Simulation summary

According to DFT (LDA), Zn3MgCd4S2Te6 (Cm) (remark: doubtful: it includes the strain energy of another functional's geometry) has an excess enthalpy over a mechanical mixture of P3m1 Cd2Zn2STe3 and P3m1 Cd2Mg2STe3 of -21.87 meV per atom.

At the DFT-r2SCAN level, Bi2Sn3PdSr3 (10-10) (P-62m) (7.1 Å thick film) shows a surface energy of 0.38 J/m2.

According to DFT-r2SCAN, a Mn-for-Fe substitution (Mn_Fe) in Rh6FeNb (P4/mmm) (1 of 4 replaced) has a density of electronic states g(E) within roughly 0.4 eV on either side of the Fermi level of 0.777 states/eV per atom, a spin polarisation near the Fermi level of 7.13 %, a net spin magnetisation per cell of 15.86 Bohr magnetons and a largest local spin magnetic moment μ_spin of 3.929 Bohr magnetons.

According to DFT-PBEsol, Al3PtRu4Ti2 (11-20) (R3m) (4.3 Å thick film) has an electron work function of 4.75 eV.

According to DFT-r2SCAN, Zr8Sc (001) (I4/mmm) (6.6 Å thick film) has a mean nearest-neighbour (NN) spacing of 3.083 angstrom, a film thickness t from the outermost nuclear positions of 4.557 angstrom and a minimum interatomic distance of 3.060 angstrom.

According to DFT-r2SCAN, Zn2NiIr2FeTa2 (P-4m2) has a density of electronic states g(E) within roughly 0.4 eV on either side of the Fermi level of 0.449 states/eV per atom.

According to DFT-HSE06, a neutral vacancy on the As sublattice (V_As) (site 2 of 5) in Al2Ga6P3As5 (Pm) (32 atoms/cell) (remark: doubtful) has a net spin magnetisation per cell of 0.000 Bohr magnetons and a largest local spin magnetic moment μ_spin of 0.001 Bohr magnetons.

According to DFT-r2SCAN, RhIrMnTa (I-4m2) (remark: doubtful: it relaxed to a cell whose proportions differ from the given one's by over 8%) has a density of electronic states g(E) within roughly 0.4 eV on either side of the Fermi level of 0.478 states/eV per atom and a largest local spin magnetic moment μ_spin of 4.044 Bohr magnetons.

At the DFT-PBEsol level, NiFe2W (I-4m2) shows a density of electronic states g(E) within roughly 0.2 eV on either side of the Fermi level of 0.810 states/eV per atom, an average electron speed at the Fermi level of 3.101 10⁵ m/s, a spin polarisation near the Fermi level of -12.37 %, a G_Hill of 119.1 GPa, a VRH-averaged elastic modulus E of 310.4 GPa and an elastic stiffness c11 of 341.7 GPa.

According to DFT-r2SCAN, a Cd-for-Mg substitution (Cd_Mg) in GaPt2Mg (I4/mmm) (1 of 8 replaced) has a substitution energy E_sub of 1.47 eV.

According to DFT-PBEsol, Mg2Pb2As2O8ClF (C2) (remark: doubtful: the cell and its end members may not have kept one structure) has an excess enthalpy over a mechanical mixture of C2/c PbMgAsO4F and C2/c PbMgAsO4Cl of 9.813 meV per atom.

At the PET-MAD-S 1.6 (machine-learned potential) level, a neutral Se antisite on the Pb site (Se_Pb) (site 2 of 3) in SnPb3SSe3 (R3m) (32-atom cell, μi = μi(pure element)) shows an E_form of 2.71 eV.

According to DFT-HSE06, ReSrF6 (001) (Fm-3m) (13.0 Å thick film) has a magnetization M of 0.38 μ_B/atom.

According to PET-OMat-S (machine-learned potential), MnCrTi2O8 (Cm) has a transverse elastic wave velocity in the polycrystal of 3.933 km/s and a Debye temperature from elastic constants of 576.7 K.

At the DFT-PBEsol level, PrY3Cu8P8 (I4mm) shows a crystal density of 6.319 g cm⁻³, a mean nearest-neighbour (NN) spacing of 2.440 angstrom, a lattice parameter along the a axis of 5.743 angstrom, a unit-cell edge length c of 18.54 angstrom, an average distance from Y to its 18 nearest neighbors of 3.128 angstrom and an average distance from Pr to its 18 nearest neighbors of 3.138 angstrom.

According to DFT-r2SCAN, ZnTe (P6422) has a lattice parameter along the a axis of 4.295 angstrom and a unit-cell edge length c of 9.721 angstrom.

At the HSE06+D3(BJ) level, a neutral vacancy on the Nb sublattice (V_Nb) in NbOCl2Br (C2) (30 atoms/cell) (remark: doubtful) shows a theoretical width of the largest electronic gap close to EF of 1.721 eV.

At the DFT-PBEsol level, a S-for-O substitution (S_O) in Cu2BaO4 (I41/a) (1 of 16 replaced) shows a substitution energy E_sub of 1.85 eV.

According to DFT-r2SCAN, InNiLi2 (110) (F-43m) (8.7 Å thick film) has an electron work function of 3.93 eV.

At the DFT-HSE06 level, neutral interstitial F (F_i) in Zn4Mg3S7 (Cm) (42-atom cell, μi = μi(pure element)) (remark: doubtful: it includes the strain energy of another functional's geometry) shows an E_form of -1.43 eV.

According to MGGAC, PtCs2F4Cl2 (100) (I4/mmm) (3.5 Å thick film) has an electron affinity χ of 3.90 eV.

According to DFT-r2SCAN, TiZrHf2Ba4S12 (I4mm) has a hole effective mass (harmonic mean over directions) of 0.591 mₑ.

At the PET-OMAD-S (machine-learned potential) level, InIr (010) (C2/m) (8.9 Å thick film) shows a surface energy of 1.29 J/m2.

According to DFT-HSE06, AuBaGe (11-20) (P-6m2) (6.7 Å thick film) (remark: doubtful: it includes the strain energy of another functional's geometry) has a surface energy of 0.70 J/m2.

At the DFT-HSE06 level, Pr substituting for La in orthorhombic LaGaO3 (Pnma) (1 in 8) shows a theoretical E_LUMO − E_HOMO of 4.986 eV, a net spin magnetisation per cell of 2 Bohr magnetons and a largest local spin magnetic moment μ_spin of 1.899 Bohr magnetons.

According to DFT-HSE06, a S-for-O substitution (S_O) (site 4 of 4) in MgO8Cl2 (P21/c) (1 of 32 replaced) (remark: doubtful: it includes the strain energy of another functional's geometry) has a substitution energy E_sub of 2.79 eV.

At the DFT-PBEsol level, TaSc10Ge5 (Amm2) (far configuration) shows a density of electronic states g(E) within roughly 0.4 eV on either side of the Fermi level of 0.801 states/eV per atom and an E_int of the pair (< 0 for attraction) of 0.129 eV.

At the DFT-HSE06 level, a neutral Ca antisite on the Ba site (Ca_Ba) in GaIrCaBa (R3m) (28 atoms/cell) shows a density of electronic states g(E) within roughly 0.4 eV on either side of the Fermi level of 0.645 states/eV per atom.

According to DFT-PBEsol, a Pb-for-Co substitution (Pb_Co) in CoTa2 (I4/mcm) (1 of 8 replaced) has a substitution energy E_sub of 3.17 eV.

According to DFT (LDA), Cr4N (010) (Fdd2) (9.2 Å thick film) (remark: doubtful: it includes the strain energy of another functional's geometry) has a surface energy of 3.23 J/m2.

According to r²SCAN+D3(BJ), Hg2ZnSe3 (P1) (remark: doubtful: the cell and its end members may not have kept one structure) has an excess enthalpy over a mechanical mixture of P3221 HgSe and P3221 ZnSe of 23.70 meV per atom.

At the DFT-HSE06 level, AgRuScY (110) (P4mm) (9.3 Å thick film) (remark: doubtful) shows a density of electronic states g(E) within roughly 0.2 eV on either side of the Fermi level of 0.578 states/eV per atom.